Calculated properties

According to r2SCAN+rVV10, YBi₇S₁₂ (P2₁/m) has a bulk modulus of 40 GPa. According to LDA, VCuSi (P4/nmm) has a bulk modulus of 201 GPa. At the r2SCAN level, HfTa₂C₂ (R3̄m) shows a bulk modulus of 261 GPa. At the r2SCAN level, Hg₆SnAs₂S₂F₆ (P3m1) shows a bulk modulus of 15 GPa. According to r2SCAN, Ta₂WC₃ (P6₃/mmc) has a bulk modulus of 355 GPa. At the r2SCAN level, PbMg₂O₄ (P4₁22) shows a bulk modulus of 130 GPa. According to r2SCAN+rVV10, NiHg₄ (Im3̄m) has a bulk modulus of 76 GPa. In the lab, BeTe (F-43m) shows a bulk modulus of 66.8 GPa. At the r2SCAN+rVV10 level, BeTe (F4̄3m) shows a bulk modulus of 61 GPa. At the r2SCAN level, HfNb₄Si₂Sb (C2/m) shows a bulk modulus of 176 GPa. At the r2SCAN level, CdHf₂Zr₂N₃ (P6₃/mmc) shows a bulk modulus of 184 GPa. According to r2SCAN, Y₄Rh₃Pt₉ (Pm3̄m) has a bulk modulus of 178 GPa. According to r2SCAN, Bi₂Zr₉N₆ (P6̄2m) has a bulk modulus of 153 GPa. According to r2SCAN+D4, In₂Se₇ (P2₁/c) has a bulk modulus of 14 GPa. At the r2SCAN+rVV10 level, In₃Ga₄O₉(AsO₄) (R3̄) shows a bulk modulus of 133 GPa. According to r2SCAN, Sc₇Ta₈N₁₆ (R3̄m) has a bulk modulus of 258 GPa. At the r2SCAN+rVV10 level, MgZn₂Be₃Te₆ (C2) shows a bulk modulus of 54 GPa. At the PBEsol level, PrRuSi (P4/nmm) shows a bulk modulus of 86 GPa. At the r2SCAN level, CsTi₃O₆ (Cm) shows a bulk modulus of 64 GPa. According to r2SCAN, HfZrO4 (Pmma) has a bulk modulus of 190 GPa. According to r2SCAN+rVV10, Mg3Sb2As2O6F6 (Fmm2) has a bulk modulus of 78 GPa. According to r2SCAN+rVV10, Sr3BiAs3 (P213) has a bulk modulus of 39 GPa. According to PBEsol, Mo2Si (P4/nmm) has a bulk modulus of 252 GPa. According to r2SCAN+U+rVV10, AgMnVO₄ (Pnma) has a bulk modulus of 110 GPa. At the r2SCAN level, Cu₂₇Pb₂Sn₂₄Sb₄ (R3̄m) shows a bulk modulus of 83 GPa. At the r2SCAN+rVV10 level, Cs₂ZnO₂ (Ibam) shows a bulk modulus of 35 GPa. According to r2SCAN+rVV10, Th₁₃O₁₄Te₁₂ (I4/mmm) has a bulk modulus of 78 GPa. At the r2SCAN level, NiPt₂B (Pnma) shows a bulk modulus of 236 GPa. According to r2SCAN, Ni₁₃Pd₂Al₄Si (P4/m) has a bulk modulus of 205 GPa. At the r2SCAN level, Na₂CaNi (Cmcm) shows a bulk modulus of 13 GPa. According to r2SCAN+rVV10, AsSe₂ (C2) has a bulk modulus of 19 GPa. According to r2SCAN+rVV10, NaNbSe₂ (P6₃/mmc) has a bulk modulus of 71 GPa. At the r2SCAN+rVV10 level, Cs₆Ag₃Ta₂SbTe₈Se₄ (Fddd) shows a bulk modulus of 15 GPa.